Within r2SCAN ΔSCF on r2SCAN+rVV10 geometries, a surface Hf atom (bonded to 6 O, and to S of the adsorbate; 1.1 Å below the adsorbate-free surface's top heavy atom) beside intact adsorbed H2S on hydroxylated m-HfO2(001) slab with 7.6 bridge-bonded OH per nm² of surface (coverage 0.95 per nm²) (remark: its lab check passed, but had no case like this; its calibration, in a metal, may not carry over; less sure for a transition metal in a compound) is found to have a binding energy E_b of the hafnium 4f7/2 level with respect to the vacuum level of the surface without adsorbates (calibrated to one measured line) of 21.38 eV.